{"compound": "vacancy-compensated P21/c ZrO2 with 12.5 cation% Y and 3.12% of the O sites empty (dopants filling adjacent cation layers in sequence, layer normal along c of the polar phase)", "system": "Zr28Y4O62 supercell, zero stress", "method": "PBEsol", "shortest pseudocubic lattice parameter [angstrom]": 5.173, "intermediate edge length of the pseudocubic cell [angstrom]": 5.229, "longest cell edge in the pseudocubic setting [angstrom]": 5.327}
{"compound": "polar orthorhombic (Pca21) ZrO2 with Mg on 3.12% of the cation sites and compensating vacancies on 1.56% of the O sites", "system": "clamped to the polar phase's (001) plane at -1% biaxial strain, in its own lowest orientation, one quasi-random Zr31MgO63 cell", "method": "PBEsol", "remark": "not checked against measurements", "shortest pseudocubic lattice parameter [angstrom]": 4.998, "intermediate edge length of the pseudocubic cell [angstrom]": 5.115, "longest cell edge in the pseudocubic setting [angstrom]": 5.195}
{"compound": "monoclinic (P21/c) ZrO2 with Y on 3.12% of the cation sites and V on 3.12% of the cation sites", "system": "stress-free, one quasi-random Zr30YVO64 cell", "method": "LDA", "remark": "not checked against measurements", "shortest pseudocubic lattice parameter [angstrom]": 5.080, "intermediate edge length of the pseudocubic cell [angstrom]": 5.179, "longest cell edge in the pseudocubic setting [angstrom]": 5.234}
{"compound": "P21/c HfO2 with 6.25% of the cations replaced by Mg, charge-balanced by O vacancies at 3.12% site concentration", "system": "Hf30Mg2O62 SQS supercell, one configuration, matched to the polar phase's (111) plane at +2% biaxial strain, own lowest-energy orientation", "method": "PBEsol", "remark": "not checked against measurements", "shortest pseudocubic lattice parameter [angstrom]": 4.941, "intermediate edge length of the pseudocubic cell [angstrom]": 5.113, "longest cell edge in the pseudocubic setting [angstrom]": 5.274}